First-principles data

With HSE06-D3(BJ) on r²SCAN+rVV10 geometries, we obtain for a bilayer of GaSe-type GaInS2 (S-Ga-In-S from the bottom) on SnSe2 in AbC BccB stacking (stacking listed bottom to top, anions in uppercase, layers strained to a common in-plane lattice constant) (remark: not checked against measurements; sensitive to the layer spacing, which this method didn't relax) an energy relative to AbC AbbA stacking of 6.80 meV per unit cell.
With HSE06-D3(BJ) on r²SCAN+rVV10 geometries, we obtain for a bilayer of GaSe-type Ga2SSe (S-Ga-Ga-Se from the bottom) on HfS2 in AbC BccB stacking (stacking listed bottom to top, anions in uppercase, layers strained to a common in-plane lattice constant) (remark: not checked against measurements; sensitive to the layer spacing, which this method didn't relax) an energy relative to AbC AbbA stacking of 17.20 meV per unit cell.
Calculations on a bilayer of GaSe-type GaInSe2 (Se-In-Ga-Se from the bottom) on ZrSe2 in AbC BccB stacking (sites lettered from the bottom, anions in capitals, strained to a common lattice) with rev-vdW-DF2 (remark: not checked against measurements; sensitive to the choice of valence shells) yield an energy relative to AbC AbbA stacking of 17.51 meV per unit cell and an interlayer separation measured between the facing planes of atoms of 3.126 angstrom.